Crystal  Symmetry  System  Method  Remark  ¹⁸³W isotropic hyperfine coupling constant [MHz]
diamond-cubic Ge  Fd-3m  tungsten on a lattice site (W_{Ge}), at the measured lattice, charge -1, spin 1/2, about D2d symmetry, nucleus: W with 4 Ge at 2.44 to 2.45 Å, part of the defect and with the most spin  DFT-HSE06  transition-metal guests' couplings missed their lab check; much of the isotropic part may be the PAW potential's error; the PAW potential made test molecules' isotropic parts too large; the orbital term is left out, and may be large; the isotropic part lacks core polarization; in a test radical the isotropic part was over 25% off the all-electron value  -40.0
ordered Hf0.5Zr0.5O2  Pc  vacancy–tungsten complex (V_{O}–W_{Hf}), polar orthorhombic phase, Hf and Zr in alternate (001) planes, charge +3, spin 1/2, on the O site with 2 Hf and 2 Zr at a mean 2.19 Å, about C1 symmetry, nucleus: W with 6 O at 1.81 to 2.13 Å, part of the defect and with the most spin  PBEsol on HSE06 geometries  transition-metal guests' couplings missed their lab check; much of the isotropic part may be the PAW potential's error; the PAW potential made test molecules' isotropic parts too large; the orbital term is left out, and may be large; the isotropic part lacks core polarization  -85.0
wurtzite AlN  -  tungsten at the aluminum position (W_{Al}), charge +2, spin 1/2, about Cs symmetry, nucleus: W with 4 N at 1.90 to 1.96 Å, part of the defect and with the most spin  DFT-HSE06  transition-metal guests' couplings missed their lab check; much of the isotropic part may be the PAW potential's error; the PAW potential made test molecules' isotropic parts too large; the orbital term is left out, and may be large; the isotropic part lacks core polarization; in a test radical the isotropic part was over 25% off the all-electron value  -132
InGaZnO4 (indium gallium zinc oxide)  P2/m  tungsten at the indium position (W_{In}), Ga and Zn ordered in rows, charge +2, spin 1/2, on the In site with 6 O at a mean 2.19 Å, about Ci symmetry, nucleus: W with 6 O at 1.92 to 2.04 Å, part of the defect and with the most spin  PBEsol on HSE06 geometries  transition-metal guests' couplings missed their lab check; sensitive to the k-mesh; much of the isotropic part may be the PAW potential's error; the PAW potential made test molecules' isotropic parts too large; the orbital term is left out, and may be large; the isotropic part lacks core polarization  -0.29